Calculated properties

When HfMo3Se2Te6 (space group P3m1, No. 156) is calculated with rev-vdW-DF2, the N(E) within ~0.4 eV of E_F is 0.282 states/eV per atom. When Hf5TiC4N2 (space group C2/m, No. 12) is calculated with GGA-PBEsol, the N(E) within ~0.4 eV of E_F is 0.178 states/eV per atom. We ran GGA-PBEsol on Ti3WO8 (space group Immm, No. 71) and found that its N(E) within ~0.4 eV of E_F is 0.524 states/eV per atom, its near-E_F spin polarization is 7.57 % and its largest local spin magnetic moment μ_spin is 0.119 μ_B. We ran GGA-PBEsol on Sn6Ge7Pb3 (space group Pm, No. 6) and found that its N(E) within ~0.4 eV of E_F is 0.225 states/eV per atom. We ran optB86b-vdW on Ca2MnO3Br (space group P4/nmm) (remark: not the ground state) and found that its N(E) within ~0.4 eV of E_F is 0.173 states/eV per atom, its near-E_F spin polarization is 87.66 % and its largest local spin magnetic moment μ_spin is 3.460 μ_B. We ran HSE on Sn3Bi2Se3Te3 (space group C2/m, No. 12) (+3% equibiaxial strain in (010)) and found that its N(E) within ~0.4 eV of E_F is 0.219 states/eV per atom. We ran GGA-PBEsol on NbTi2O6 (space group P42/mnm, No. 136) and found that its N(E) within ~0.4 eV of E_F is 0.519 states/eV per atom. We ran LDA on CrPt4 (space group P-1, No. 2) (-2.4% equibiaxial strain in (100)) and found that its N(E) within ~0.4 eV of E_F is 1.174 states/eV per atom and its largest local spin magnetic moment μ_spin is 2.024 μ_B. When TaMnSe5 (space group P21/m, No. 11) (ε = +1.5% along [010], all other strain components zero) is calculated with rVV10 (remark: not the ground state), the N(E) within ~0.4 eV of E_F is 0.398 states/eV per atom, the near-E_F spin polarization is 25.71 %, the largest local spin magnetic moment μ_spin is 3.463 μ_B, the E_strained − E_unstrained is 1.831 meV per atom and the uniaxial stress σ (positive in tension) is 1.695 GPa. We ran LDA on FeRh2Se4 (space group P-1, No. 2) and found that its N(E) within ~0.4 eV of E_F is 0.677 states/eV per atom and its largest local spin magnetic moment μ_spin is 1.639 μ_B. When Cu9In4 (space group P-43m) (at 7.5 GPa) is calculated with HSE, the N(E) within ~0.4 eV of E_F is 0.129 states/eV per atom. We ran MS-PBEl on LaNiNb2O7I (space group P4/mmm, No. 123) and found that its N(E) within ~0.4 eV of E_F is 0.131 states/eV per atom. When HfNbS4 (space group P-3m1, No. 164) (+2.4% strain applied along the [1-100] axis) is calculated with rVV10, the N(E) within ~0.4 eV of E_F is 0.390 states/eV per atom, the E_strained − E_unstrained is 4.887 meV per atom and the uniaxial stress σ (positive in tension) is 3.050 GPa. When Sr2NiO2Br2 (space group I4/mmm, No. 139) (antiferromagnetic order between adjacent (101) planes) is calculated with r2SCAN+D3(BJ), the N(E) within ~0.4 eV of E_F is 0.194 states/eV per atom and the largest local spin magnetic moment μ_spin is 0.871 μ_B. When Au9InSn2 (space group P-6m2, No. 187) (-1.5% equibiaxial strain in (0001)) is calculated with GGA-PBEsol, the N(E) within ~0.4 eV of E_F is 0.316 states/eV per atom and the half-trace of the in-plane stress tensor (compression negative) is 0.192 GPa. We ran HSEsol on Y3As4 (space group I-43d, No. 220) and found that its N(E) within ~0.4 eV of E_F is 0.521 states/eV per atom. When Ta2WSnS8 (space group Cm, No. 8) (at 4 GPa) is calculated with vdW-DF3-opt1, the N(E) within ~0.4 eV of E_F is 0.380 states/eV per atom. When YRu12B6 (space group R-3m) is calculated with LDA+SOC, the N(E) within ~0.4 eV of E_F is 0.691 states/eV per atom. When Au3Ag6Sn2Bi (space group P3m1, No. 156) (keeping the Ni3Ag6Sn2Bi lattice) is calculated with r2SCAN+rVV10, the N(E) within ~0.4 eV of E_F is 0.271 states/eV per atom. We ran GGA-PBEsol on Ti6Co4Si3Ge3 (space group Amm2) (on the lattice of Hf6Co4Si3Ge3) and found that its N(E) within ~0.4 eV of E_F is 0.900 states/eV per atom. We ran TPSS on Ga3Al3N5P (space group Pmm2) and found that its N(E) within ~0.4 eV of E_F is 0.040 states/eV per atom. When Ca5Au2 (space group C2/c, No. 15) (ε = -3.6% along [010], all other strain components zero) is calculated with WC, the N(E) within ~0.4 eV of E_F is 0.817 states/eV per atom. When Fe3Pt12Al (space group P4/mmm, No. 123) (+2.25% equibiaxial strain in (001)) is calculated with GGA-PBEsol, the N(E) within ~0.4 eV of E_F is 0.858 states/eV per atom, the near-E_F spin polarization is -5.48 %, the largest local spin magnetic moment μ_spin is 3.349 μ_B, the E_strained − E_unstrained is 12.62 meV per atom and the half-trace of the in-plane stress tensor (compression negative) is 5.736 GPa. We ran r²SCAN on Mn3Pt5 (space group P2/m, No. 10) (+0.5% equibiaxial strain in (001)) and found that its N(E) within ~0.4 eV of E_F is 0.515 states/eV per atom and its largest local spin magnetic moment μ_spin is 3.981 μ_B. When Hf6TiMnPd4 (space group I4mm, No. 107) (+4.5% [110]/[001] shear strain) is calculated with GGA-PBEsol (remark: not the ground state), the N(E) within ~0.4 eV of E_F is 0.811 states/eV per atom, the near-E_F spin polarization is 7.53 %, the largest local spin magnetic moment μ_spin is 3.001 μ_B, the E_strained − E_unstrained is 7.181 meV per atom and the shear stress component is 3.058 GPa. When W3ReS8 (space group P-6m2, No. 187) is calculated with GFN1-xTB (tight binding) (remark: doubtful: it relaxed to a cell whose proportions differ from the given one's by over 8%), the N(E) within ~0.4 eV of E_F is 0.204 states/eV per atom. We ran HISS on Ti2TaNbCo2Al10 (space group I4/mmm, No. 139) and found that its N(E) within ~0.4 eV of E_F is 0.380 states/eV per atom. We ran r2SCAN+rVV10 on Co3Ag6Sn2Bi (space group P3m1, No. 156) and found that its N(E) within ~0.4 eV of E_F is 0.464 states/eV per atom, its near-E_F spin polarization is -29.46 % and its largest local spin magnetic moment μ_spin is 1.794 μ_B. We ran r2SCAN+rVV10 on Mo3VSe4Te4 (space group Pm, No. 6) (-1.5% strain applied along the [010] axis) and found that its N(E) within ~0.4 eV of E_F is 0.373 states/eV per atom, its E_strained − E_unstrained is 2.345 meV per atom and its uniaxial stress σ (positive in tension) is -1.991 GPa. We ran r²SCAN on Zr3NiLiCuAl3 (space group P-62c) (at 12 GPa) and found that its N(E) within ~0.4 eV of E_F is 0.556 states/eV per atom. When VTaSe4 (space group P2/c, No. 13) is calculated with HISS (remark: doubtful: the cells may be in different spin or electronic states, so their differences needn't come from the stated change), the N(E) within ~0.4 eV of E_F is 0.094 states/eV per atom. We ran SOGGA on spinel ZnTi2O4 (+1% equibiaxial strain in (111)) and found that its N(E) within ~0.4 eV of E_F is 0.564 states/eV per atom.